First-principles data

harmonic phonons (r²SCAN+U, with PBEsol+U's Born charges) gives LiGdUF8 (I-4) an average vibrational frequency from r2SCAN with a Hubbard U correction of 258 cm⁻¹, a zero-point energy (r2SCAN+U) of 47.9 meV per atom, a maximum phonon frequency (r2SCAN+U) of 530 cm⁻¹, an average F force constant from r2SCAN with a Hubbard U correction of 99 N/m and a normalized first moment of the F-projected phonon density of states (r2SCAN+U) of 274.2 cm⁻¹. r²SCAN+U, harmonic gives Ni4(PO4)3 (I-42d) an average vibrational frequency from r2SCAN with a Hubbard U correction of 467 cm⁻¹, a zero-point energy (r2SCAN+U) of 86.9 meV per atom, a maximum phonon frequency (r2SCAN+U) of 1051 cm⁻¹ and a harmonic volumetric heat capacity at 298 K (r2SCAN+U) of 2.716 MJ/(m³·K).